Calculated properties

Hg3Zn3Se4Te2 (space group P3m1) by DFT-LDA → computed electronic band gap 0.00 eV
Ni4BPb (space group P4/mmm) by DFT (PBEsol) (remark: without LO-TO splitting) → highest-frequency Γ mode without LO–TO splitting 519 cm-1
C5H5Br2N (space group Pca21) by HSE06+D3(BJ) → computed minimum direct energy gap 3.612 eV
NpB₁₂ (space group Fm-3m) by HISS → cell volume per atom 7.9 Å³/atom